## substitutional Cl at the O site in low-density amorphous InGaZnO4 (ρ = 5.24 g/cm³), O site, first coordination shell in the undefected structure: 2 Ga (1.84, 1.84 Å) + 1 Zn (2.04 Å)
HSE results
remark: a learned potential made the glass; not checked against measurements; one site in one model
reaction energy of filling the O vacancy (negative if favourable) (from ½Cl2, charge 0 when empty and +1 when filled, Fermi level at the conduction band minimum): -1.43 eV
reaction energy of filling the O vacancy (negative if favourable) (from ½Cl2, charge +2 when empty and +1 when filled, Fermi level at the conduction band minimum): -2.39 eV